Computed values

r²SCAN+rVV10 gives KI7O18 (space group P3) a formation enthalpy of -0.4 eV atom⁻¹.

LAK gives CaSrSi (space group Pnma) a formation enthalpy of -0.5 eV atom⁻¹.

HSEsol predicts that NbCsSe3 (space group P6_3mc) has a calculated lowest direct bandgap of 0.62 eV and a volumetric mass density of 5.12 g cm⁻³.

DFT (PBE) gives HgCa3 (space group Pnma) a V/N of 36 Å^3/atom.